First-principles data

Crystal	Symmetry	System	Method	Result
strontium iodide (SrI$_2$)	R-3m	Br$_{I}$ center (site 2 of 2), 1 in 16	rVV10	calculated widest band gap in the vicinity of the Fermi level 3.401 eV; calculated energy gap between occupied and unoccupied states 3.401 eV
NbTiV$_4$	F-43m	Ta$_{Nb}$ center, 1 in 4	v2-sregTM	N(E) within ~0.4 eV of E$_F$ 1.709 states/eV per atom